First-principles data

According to r2SCAN meta-GGA, a (1 1 0) slab of ordered WGe₀.₅Si₁.₅ (space group P4mm, no. 99) (slab thickness = 4.6 Å) (remark: doubtful) has a mean density of states in a window of roughly ±0.2 eV centred on E_F of 0.695 states/eV per atom.